## corundum (Al2O3), Si substitutional on Al paired with a La substitutional on Al (Si_Al–La_Al), charge -1, C1 symmetry
HSE06 at r²SCAN's lattice results
mean Si–O distance (defect Si to 3 O neighbours): 1.698 Å

## C-type Y2O3, Si substitutional on Y paired with a Hf substitutional on Y (Si_Y–Hf_Y), charge 0, C1 symmetry
r2SCAN results
mean Si–O distance (defect Si to 3 O neighbours): 1.702 Å
total spin magnetic moment: 0 μ_B

## HfZrO4 in Pc, Si on Hf's site next to interstitial O, polar orthorhombic phase, Hf and Zr in alternate (001) planes, charge +2, at a 4-fold site of O, C1 symmetry
PBEsol at r²SCAN's lattice results
mean Si–O distance (defect Si to 3 O neighbours): 1.657 Å
smallest bond length r(O–O) in the defect center: 1.456 Å
2nd shortest O-O bond at the defect site: 1.464 Å